First-principles data

Q: What does PET-OMat-S (machine-learned potential) give for a neutral C interstitial in V5Co (space group Cmmm) (36-atom cell, Co-rich)?
A: The formation energy is -0.60 eV.

Q: What does optB88-vdW give for the neutral Ta vacancy (site 2 of 2) in trigonal Hf3Ta2S3Se7 (space group P3m1) (45-atom supercell, referenced to the pure elements) (remark: doubtful: it includes the strain energy of another functional's geometry)?
A: The formation energy is 3.29 eV.

Task: estimate the r²SCAN+rVV10 result for a neutral Ni-on-Co antisite (next to 2 Co, 4 Fe, 4 Ni and 2 Pt) in Fe2Co2PtNi3 (space group Pmm2) (32-atom cell, from the pure elements) (remark: doubtful: it includes the strain energy of another functional's geometry).
Answer: formation energy -0.05 eV

Task: estimate the DFT (r2SCAN) result for the neutral Ba vacancy (next to 2 Ag and 1 Rh) in monoclinic Ba8RhPtAg2 (space group P2/m) (24-atom supercell, referenced to the pure elements).
Answer: formation energy 1.78 eV

Q: What does rVV10 give for the neutral Br vacancy (site 1 of 8) in orthorhombic Ca2HfThBr12 (space group Pmm2) (32-atom supercell, referenced to the pure elements)?
A: The formation energy is 2.55 eV.

Q: What does MACE-MPA-0 (machine-learned potential) give for the neutral Ge vacancy in monoclinic Ni3GeSi2 (space group P2_1/m) (24-atom supercell, referenced to the pure elements)?
A: The formation energy is 0.89 eV.

Task: estimate the DFT (r2SCAN) result for a neutral Ga-on-Au antisite defect in orthorhombic ZrAuGaSn (space group Pmmm) (32-atom supercell, referenced to the pure elements) (remark: doubtful).
Answer: formation energy 0.32 eV

Task: estimate the DFT (r2SCAN) result for the neutral Ca vacancy (12-fold site) in orthorhombic Ca3Pt2Rh2Ge4 (space group Immm) (33-atom supercell, referenced to the pure elements).
Answer: formation energy 3.57 eV

Task: estimate the DFT-PBEsol result for a neutral Pd-on-Rh antisite defect in rhombohedral Sc4Rh2PdZn (space group R-3m) (32-atom supercell, referenced to the pure elements).
Answer: formation energy 0.11 eV

Q: What does SG4 give for the neutral Ga vacancy (next to 2 Ga and 4 Zn) in rhombohedral Zn3Ga5 (space group R-3m) (32-atom cell, Ga-rich growth conditions) (remark: doubtful: it includes the strain energy of another functional's geometry)?
A: The formation energy is 0.48 eV.

Task: estimate the TM result for the neutral P vacancy in tetragonal HfNi4P2 (space group P4_2/mnm) (28-atom supercell, referenced to the pure elements) (remark: doubtful: it includes the strain energy of another functional's geometry).
Answer: formation energy 3.78 eV

Task: estimate the revTPSS result for a neutral V-on-W antisite in ZrV4W (space group F-43m) (24-atom cell, from the pure elements) (remark: doubtful: it includes the strain energy of another functional's geometry).
Answer: formation energy 0.68 eV

Q: What does DFT-PBEsol give for a neutral Zn vacancy in TiNbZn4 (space group F-43m) (24-atom cell, from the pure elements)?
A: The formation energy is 1.82 eV.

Q: What does DFT-PBEsol give for the neutral vanadium vacancy in tetragonal VCo4Al5 (space group P4/mmm) (40-atom supercell, referenced to the pure elements)?
A: The formation energy is 1.45 eV.

Task: estimate the hybrid DFT (HSE06) result for the neutral W vacancy in cubic WCr2 (space group Fd-3m) (24-atom cell, Cr-rich growth conditions) (remark: doubtful: it includes the strain energy of another functional's geometry).
Answer: formation energy 5.96 eV

Task: estimate the DFT (r2SCAN) result for a neutral Zn-on-Cu antisite defect in rhombohedral Sc4Cu2ZnAl (space group R-3m) (32-atom supercell, referenced to the pure elements).
Answer: formation energy -0.36 eV